An ordered monolayer of the carboxylic acid C12H24O3 (R-COOH → RCOO* + H*, R = 11-hydroxyundecyl, H* on a surface anion) on bare monoclinic HfO2(001) (3.79 molecules per nm², 1 per cell) was studied in optB88-vdW on rev-vdW-DF2 geometries (remark: this kind of calculation missed its lab check; such changes were mostly too negative; the surface may rebuild to a lower form; includes a rearrangement of the surface), where its ΔWF upon coating (vacuum-level offset, band bending not included) equals -1.83 eV.